bare Mo(110), C atom (bonded to H and 2 C, and to Mo of the surface; C-C 1.43 to 1.46 Å, C-surface Mo 2.21 Å; one of 2 alike) of intact adsorbed benzaldehyde, coverage 0.89 per nm² | RPBE ΔSCF on r2SCAN+rVV10 geometries (remark: not checked against measurements) | core-level C 1s binding-energy shift (relative to C bonded to H and 2 C in gaseous benzaldehyde, 1.38 and 1.39 Å from its heavy neighbours, after adding the adsorbate-free surface's work function): -2.17 eV
gas-phase dissociation GeMeEt⁻ → GeMe⁻ + C2H5 | ωB97M-V//ωB97X-D3(BJ) (remark: not checked against measurements) | fragmentation energy at 0 K: 2.35 eV
gaseous ScCl, name: scandium monochloride | binary-encounter-Bethe (BEB) theory on Hartree-Fock orbitals with an ωB97M-V threshold (remark: not checked against measurements; its ionization threshold is unsure; Hartree-Fock's electronic state may differ from DFT's; a ground state's spin is unsure; spin-contaminated) | total electron impact ionisation cross-section at 50 eV: 7.89 Å² | total electron impact ionisation cross-section at 70 eV: 7.82 Å² | total electron impact ionisation cross-section at 100 eV: 7.28 Å² | total electron impact ionisation cross-section at 200 eV: 5.51 Å² | total electron impact ionisation cross-section at 500 eV: 3.15 Å² | total electron impact ionisation cross-section at 1000 eV: 1.89 Å²
bare TiN(100), full inhibitor layer of (dimethylamino)trimethylsilane (bound by SiMe3(NMe2) → SiC5H14N* + ½ H2), 1.78 nm² cell, 2.2 molecules per nm² | optB88-vdW//r2SCAN+rVV10 (remark: r2SCAN+rVV10 missed its lab check on layers' densities and losses; its electronic state is in doubt; this layer may not form) | total reaction energy of the layer divided by its number of molecules: -0.93 eV | ΔEr of re-attaching the weakest-held molecule: -0.97 eV
adlayer of TiCp on Si-terminated C49-TiSi2(021) (axes a < c < b), supercell area of 1.9 nm² | rev-vdW-DF2 (remark: not checked against measurements) | mean formation energy per adsorbate at 0.5 per nm², against Ti(s), CH4(g) and H2(g): 2.84 eV | mean formation energy per adsorbate at 1.1 per nm², against Ti(s), CH4(g) and H2(g): 2.86 eV | mean formation energy per adsorbate at 1.6 per nm², against Ti(s), CH4(g) and H2(g): 2.87 eV | mean formation energy per adsorbate at 2.1 per nm², against Ti(s), CH4(g) and H2(g): 3.00 eV | mean formation energy per adsorbate at 2.6 per nm², against Ti(s), CH4(g) and H2(g): 3.20 eV | mean formation energy per adsorbate at 3.2 per nm², against Ti(s), CH4(g) and H2(g): 3.36 eV
Ag(100) surface carrying 18.1 adsorbed bromine atoms per nm², with no termination before adsorption, 1.33 nm² supercell | rev-vdW-DF2//r2SCAN+rVV10 (remark: a rebuilt layer, which a real surface needn't reach; r2SCAN+rVV10 missed its lab check on level shifts) | φ: 6.09 eV | change in surface work function compared with the surface before modification: 1.56 eV
amorphous oxide with a metal composition of In:Ga:Zn = 1:3:2, O atom (bonded to 2 Ga and 1 Zn at 1.84 to 2.01 Å), pristine, quenched model 5 | r²SCAN (remark: such values missed their lab check; a learned potential made the glass) | ¹⁷O quadrupole coupling C_Q (eQV_zz/h): 3.76 MHz | quadrupole asymmetry parameter η: 0.19
initially bare amorphous InGaZnO4, after replacing 3.4 O per nm² by 2 Br each, 1.16 nm² cell | RPBE//r2SCAN+rVV10 (remark: a rebuilt layer, which a real surface needn't reach; one patch of a glass that a learned potential made) | modification-induced vacuum level shift, measured against the potential deep inside the slab: 0.23 eV
the reaction Rh(MeCp)* + H* → Rh* + MeCpH* on Rh(111), MeCpH: 1-methylcyclopentadiene | RPBE//rev-vdW-DF2 (remark: the saddle is only one stage's, and another may be higher; DFT didn't follow the whole path) | activation energy relative to the separately adsorbed reactants: 1.94 eV
gas-phase reaction Ti(MeCp)Et3 → Ti(MeCp)HEt2 + C2H4 | transition-state theory on r2SCAN-D4//PBE0-D3(BJ) (remark: not checked against measurements) | log10 of the HPL rate constant k∞ in s⁻¹ at 200 °C: -2.8 | log10 of the HPL rate constant k∞ in s⁻¹ at 300 °C: -0.1 | log10 of the HPL rate constant k∞ in s⁻¹ at 400 °C: 1.9
In-Ga-O in the amorphous phase (In:Ga at. ratio 1:1), O atom (bonded to 3 In and 1 Ga at 1.88 to 2.56 Å), pristine, quenched model 1 | r²SCAN (remark: such values missed their lab check; a learned potential made the glass) | ¹⁷O quadrupole coupling C_Q (eQV_zz/h): 4.01 MHz | quadrupole asymmetry parameter η: 0.35
gaseous PdCp(OH), name: (cyclopentadienyl)(hydroxo)palladium | ωB97M-V//ωB97X-D3(BJ) (remark: not checked against measurements) | VDE of the anion: 2.45 eV
amorphous Al2O3 with 7.2 OH per nm², reaction C6H4N3* + H2 → benzotriazole + H* at a full inhibitor layer of benzotriazole (bound by benzotriazole + OH* → C6H4N3* + H2O; 3.6 per nm²), 1.11 nm² cell | r2SCAN+rVV10 (remark: this method missed its lab check on layers' densities and losses; includes a surface proton's move; one patch of a glass that a learned potential made; other bonds change too; the slab has a lower form) | activation barrier from the adsorbed state: 1.59 eV
first transition state in the aqueous cleavage of the Si-N bond of Si(NH2)3-NHSiH3 (a cluster model of silicon nitride) by HF with acetic acid, 3 further explicit waters, etchant at 1 mol/L, its parts already together, associative path; at this point: Si-F forms | ωB97M-V/SMD//B3LYP-D4 | Wiberg bond index (WBI) for the Si-N bond to the departing group: 0.83 | IAO partial charge of the central Si: 1.76 e | IAO partial charge of the leaving nitrogen atom: -1.17 e | Si-F WBO (bond being formed): 0.14
monoclinic (P21/c) ZrO2 with Ba on 6.25% of the cation sites and compensating vacancies on 3.12% of the O sites, clamped to the polar phase's (111) plane at +2% biaxial strain, in its own lowest orientation, one quasi-random Zr30Ba2O62 cell | r2SCAN+rVV10 (remark: not checked against measurements) | shortest edge length of the pseudo-cubic unit cell: 4.998 Å | intermediate-length cell edge in the pseudocubic setting: 5.189 Å | long-axis lattice parameter of the pseudocubic cell: 5.364 Å
SrTiO3-based perovskite alloy with 1 La on the Sr sublattice and 1 Al on the Ti sublattice per 4 formula units, energetically most favorable arrangement found, (110) epilayer at 0% biaxial strain, P1 space group, pseudocubic frame with a ≤ b | PBEsol on r2SCAN+rVV10 geometries (remark: not checked against measurements; for one orientation of the dopants; its symmetry isn't settled) | ⟨Z*aa⟩ of Sr: 2.59 e | mean Born effective charge Z*bb of Sr: 2.53 e | average Born effective charge of Sr along the c axis: 2.65 e | ⟨Z*aa⟩ of La: 4.11 e | mean Born effective charge Z*bb of La: 4.39 e | average Born effective charge of La along the c axis: 4.31 e
a-Si3N4 surface bearing 4.3 NH2 groups and 4.3 NH groups per nm², tetrakis(dimethylamido)hafnium adsorbed on a full inhibitor layer of butyltrihydroxysilane (bound by Si(nBu)(OH)3 + NH2* → SiC4H11O3* + NH3; 3.4 per nm²), less one molecule per cell,, lateral cell area 1.16 nm², under 10 Pa of gas | transition-state theory on ωB97M-V//r2SCAN+rVV10 (remark: not checked against measurements; one patch of a glass that a learned potential made; the reference layer relaxed to a lower form; the slab has a lower form; with estimated vibrations) | log10(θ) at adsorption-desorption equilibrium for the intact molecule, 250 °C, reactions ignored: -3.0
the aqueous cleavage of the Si-N bond of Si(NH2)3-N(CH3)2 (a cluster model of SiCN) by F⁻, 3 further explicit waters, etchant at 1 mol/L, associative path | ωB97M-V/SMD//B3LYP-D4 (remark: this method missed its lab check; the change with temperature is unreliable; ωB97M-V's Si-N barriers are far below those from measured etch rates) | Δ‡G at 80 °C (greatest increase from the reactants or any preceding local minimum): 83.0 kJ/mol | log10 of the per-bond transition state theory rate in s⁻¹ at 80 °C in 1 M etchant: 0.6
gas-phase electron-impact dissociative ionization InH(NH2)2 + e⁻ → H⁺ + In(NH2)2 + 2e⁻ | CCSD(T)//ωB97X-D3(BJ) (remark: not checked against measurements) | reaction threshold energy from thermochemistry at 0 K: 16.65 eV
Si(100)-(2×1):H,OH (one of each per dimer, OH at the same end of every dimer in a row), band of the Si-O stretch of OH bonded to Si (one mode per cell) at the reacting site before the step O-H* + SiMe3(NMe2) → O-SiMe3* + HNMe2, 1.2 nm² surface cell | r2SCAN+rVV10 (remark: not checked against measurements; this method's intensities are noisy on Si and Ge, and weak ones by twofold or more) | per-cell infrared absorption intensity for light polarized normal to the surface: 68 km/mol
an adlayer of OH on Si-terminated tetragonal WSi2(112), 1.24 nm² cell | rev-vdW-DF2 (remark: not checked against measurements; the surface itself rearranges; at best metastable in rev-vdW-DF2; lies above a mixture of thinner and denser layers in rev-vdW-DF2) | average formation energy per adsorbate with respect to H2O and H2 gases, 12.9 adsorbates/nm²: -0.99 eV
aqueous-phase Si–N bond breaking by HF in silicon nitride modeled by the Si(OH)3-NHSi(OH)3 cluster, plus 3 explicit H2O, etchant conc. 1 M, proceeding associatively | ωB97M-V/SMD//B3LYP-D4 (remark: this method missed its lab check; ωB97M-V's Si-N barriers are far below those from measured etch rates) | gas-phase electronic component of the free-energy barrier at 25 °C: -63.9 kJ/mol | implicit solvation contribution to the free energy barrier at 25 °C: 30.2 kJ/mol | vibrational zero-point term in the activation Gibbs energy at T = 25 °C: 19.2 kJ/mol | finite-temperature enthalpy correction to the Gibbs free energy barrier (without ZPVE) at 25 °C: -3.5 kJ/mol | contribution of the entropy of activation to ΔG‡ at 25 °C (−TΔS‡): 60.0 kJ/mol
amorphous In-Ga-Zn oxide (In:Ga:Zn = 1:1:2), Zn atom (bonded to 4 O at 1.89 to 2.13 Å), defect-free, quenched sample 3 | HSE06 on r2SCAN geometries (remark: such values missed their lab check; a learned potential made the glass) | C_Q (e²qQ/h) of ⁶⁷Zn: 25.0 MHz
the gas-phase ion-pair formation e⁻ + tBuCOOH → CH3C(CH2)(CH3)C(O)OH⁺ (rearranged) + H⁻ + e⁻, parent molecule: pivalic acid | B2GP-PLYP-D3(BJ)//ωB97X-D3(BJ) (remark: not checked against measurements) | reaction threshold energy from thermochemistry at 0 K: 10.47 eV
amorphous SiO2 surface with an OH density of 4.1 nm⁻², reaction [C4H7O2]* + Hf(NMe2)4 → NMe2* + [C4H7O2]Hf(NMe2)3 (Hf(NMe2)4 = tetrakis(dimethylamido)hafnium) at a full inhibitor layer of butanoic acid (bound by nPrCOOH + OH* → C4H7O2* + H2O; 3.4 per nm²), less one molecule per cell,, surface cell area 1.45 nm² | HSE06-D3(BJ)//r2SCAN+rVV10 (remark: not checked against measurements; one patch of a glass that a learned potential made; the by-product is still bonded; the slab has a lower form) | reaction energy to the intermediate prior to byproduct loss, referenced to infinitely separated reactants: -0.23 eV
tantalum trialuminide (I4/mmm, tetragonal), Al_Ta, tetragonal D0_22-ordered, space group I4/mmm (No. 139) | r²SCAN | point-defect relaxation volume from a 256-site supercell calculation: 3.6 Å³ | shortest defect–Al distance: 2.74 Å | net atomic charge of the Al defect atom from Bader analysis: 0.07 e
amorphous TiO2 surface with an OH density of 4.1 nm⁻², reaction O-H* + Mo(MeCp)(CO)2(NO) → O-Mo(CO)2(NO)* + MeCpH (Mo(MeCp)(CO)2(NO) = dicarbonyl(methylcyclopentadienyl)(nitrosyl)molybdenum), surface cell area 1.46 nm² | optB88-vdW//r2SCAN+rVV10 (remark: not checked against measurements; one patch of a glass that a learned potential made) | adsorbed-product state energy with respect to the isolated reactants: -0.77 eV | net reaction energy with reactants and products at infinite separation: 0.45 eV | by-product desorption energy: 1.22 eV
nitrogen incorporated in place of oxygen in the amorphous Ga2O3 network, on a threefold-coordinated O site with Ga neighbors at 1.86, 1.86 and 1.91 Å in the pristine host | DD-PBE0 (remark: a learned potential made the glass; not checked against measurements, and a related check on crystals missed; a single hole may be bound too weakly; one site in one model; includes a lasting rearrangement of the glass) | effective correlation energy U_eff: -1.19 eV
reaction Sc(Me-amd)3* → Sc(CH3NC(CH3)NCH2)(Me-amd)2* + H* on Al/Sc-terminated Al3Sc(111), Me-amd: N,N'-dimethylacetamidinate | r2SCAN+rVV10//rev-vdW-DF2 (remark: the same calculation in rev-vdW-DF2 missed its lab check) | activation energy (Ea) relative to the adsorbed reactant state: 1.01 eV | transition-state energy referenced to the vapor-phase reactant: -1.73 eV
reaction of Si(NH2)2(OH)-NHSiH3 (Si3N4 cluster model) with two HF in water to break the Si–N bond, with 3 extra water molecules treated explicitly, 1 mol L⁻¹ preassembled etchant, via an associative pathway | B3LYP-D4/C-PCM (remark: this method missed its lab check; probably overstates the barrier, as another protonated group would leave first; ωB97M-V's Si-N barriers are far below those from measured etch rates) | Gibbs free energy increase at 25 °C between the two points that define the ωB97M-V barrier: 49.7 kJ/mol
gaseous gallium triiodide (GaI3), Ga atom (bonded to 3 I), free molecule | HSE06 ΔSCF on r2SCAN+rVV10 geometries (remark: its lab check passed, but lacked some of these elements) | ΔEB(Ga 2p3/2) with Ga bonded to 3 C in gas-phase GaMe3 as zero: 2.12 eV
layer of adsorbed SiH3 on Si-terminated TiSi(210) (lattice parameters b < c < a), supercell area of 0.97 nm² | r2SCAN+rVV10//rev-vdW-DF2 (remark: not checked against measurements) | average formation energy per adsorbate with respect to SiH4 and H2 gases, 1.0 adsorbates/nm²: -1.01 eV | average formation energy per adsorbate with respect to SiH4 and H2 gases, 2.1 adsorbates/nm²: -1.05 eV | average formation energy per adsorbate with respect to SiH4 and H2 gases, 3.1 adsorbates/nm²: -1.04 eV | average formation energy per adsorbate with respect to SiH4 and H2 gases, 4.1 adsorbates/nm²: -0.99 eV | average formation energy per adsorbate with respect to SiH4 and H2 gases, 5.1 adsorbates/nm²: -0.92 eV | average formation energy per adsorbate with respect to SiH4 and H2 gases, 6.2 adsorbates/nm²: -0.77 eV